Calculated properties

| crystal | symmetry | case | functional | isotropic average of the lattice thermal conductivity κ_l at 300 K from MLP-based BTE calculations [W/(m K)] | lattice contribution to the thermal conductivity at 300 K, maximum over all directions (Boltzmann transport, machine-learnt potential) [W/(m K)] | phonon thermal conductivity κ_ph in the direction where it is lowest, from the Boltzmann equation with an ML potential at 300 K [W/(m K)] | κ_ph anisotropy ratio (max/min, 300 K, MLFF + BTE) | isotropic average of κ_l at 300 K in the absence of isotopic disorder (MLFF-based Boltzmann transport calculation) [W/(m K)] | MLIP-BTE average phonon linewidth normalized by frequency at 300 K [%] |
|---|---|---|---|---|---|---|---|---|---|
| AlGeO3 | P-31m | temperature: 300 | Boltzmann equation in PET-MAD, on a structure that the potential relaxed and DFT didn't | 42.02 | 51.30 | 23.47 | 2.19 | 43.49 | 0.68 |